| compound | symmetry | functional | lowest optical phonon at the zone centre (negative if imaginary) [cm⁻¹] |
|---|---|---|---|
| trigonal ordered HfPtSe3.5Te0.5 | P3m1 | vdW-DF3-opt1 | 18.06 |